1. BAs, sheet: WC conduction band minimum below the vacuum level 4.13 eV
2. indium monoiodide (InI), nanosheet, +0.5% uniaxial strain in its plane, at right angles to a shortest lattice vector: DFT-LDA conduction band minimum below the vacuum level 3.03 eV
3. ZrMoS4, nanosheet, +0.5% biaxial strain in its plane: GGA-PBE conduction band minimum below the vacuum level 6.19 eV
4. BiInBr6, sheet, +4.8% biaxial strain in its plane: DFT-LDA conduction band minimum below the vacuum level 4.23 eV
5. MoS2, sheet, -0.8% uniaxial strain in its plane, at right angles to a shortest lattice vector: DFT-LDA conduction band minimum below the vacuum level 4.10 eV
6. ordered Mo0.5W0.5S2, nanosheet, +3% biaxial strain in its plane: DFT-LDA conduction band minimum below the vacuum level 4.70 eV
7. ordered WSe1.5S0.5, nanosheet, -1% biaxial strain in its plane: GGA-PBE conduction band minimum below the vacuum level 3.51 eV
8. Ge2SeTe, sheet, -1% uniaxial strain in its plane, at right angles to a shortest lattice vector: r2SCAN+rVV10 conduction band minimum below the vacuum level 3.63 eV
9. InSbTe3, sheet, on the lattice of BiSbTe3: GGA-PBEsol (remark: doubtful) conduction band minimum below the vacuum level 4.63 eV
10. HfZrN2Br2, nanosheet, +6% uniaxial strain in its plane, at right angles to a shortest lattice vector: GGA-PBE (remark: doubtful) conduction band minimum below the vacuum level 4.42 eV
11. molybdenum(IV) selenide (MoSe2), nanosheet: GGA-PBE conduction band minimum below the vacuum level 3.89 eV
12. tellurium(I) iodide (TeI), nanosheet, -1.5% biaxial strain in its plane: HSE06@PBE conduction band minimum below the vacuum level 4.27 eV
13. ScGe2SbS5, nanosheet, +2% uniaxial strain along a shortest lattice vector, other dimensions held: HSE (remark: doubtful) conduction band minimum below the vacuum level 5.70 eV
14. BiSbS3, sheet, on the lattice of BiSbSe3: HSE06@PBE (remark: doubtful) conduction band minimum below the vacuum level 5.53 eV
15. BiSb3Te6, nanosheet, +1% biaxial strain in its plane: HSE06@PBE conduction band minimum below the vacuum level 4.19 eV
16. WTiMoS6, sheet, +1% uniaxial strain in its plane, at right angles to a shortest lattice vector, other dimensions held: optB86b-vdW conduction band minimum below the vacuum level 5.99 eV
17. Ga2Sb4Te9, sheet: RPBE conduction band minimum below the vacuum level 4.20 eV
18. HfSnS4, nanosheet: r²SCAN conduction band minimum below the vacuum level 6.23 eV
19. ordered Hf0.5Zr0.5S2, nanosheet: GGA-PBE conduction band minimum below the vacuum level 5.24 eV
20. ordered GaTe0.5Se0.5, nanosheet, +4.5% uniaxial strain along a shortest lattice vector: GGA-PBEsol (remark: doubtful) conduction band minimum below the vacuum level 4.68 eV
21. BiSb3S6, nanosheet, +2% uniaxial strain in its plane, at right angles to a shortest lattice vector: DFT-LDA (remark: doubtful) conduction band minimum below the vacuum level 4.17 eV
22. PbSb2Te4, nanosheet: PW91 conduction band minimum below the vacuum level 4.43 eV
23. tin monotelluride (SnTe), nanosheet, +1.5% uniaxial strain in its plane, at right angles to a shortest lattice vector: HSE06@PBE (remark: doubtful: the k-points may have missed a band edge, or a crossing of bands) conduction band minimum below the vacuum level 3.28 eV
24. Sb2SeTe2, nanosheet, +0.5% biaxial strain in its plane: HSE06@PBE (remark: doubtful) conduction band minimum below the vacuum level 4.11 eV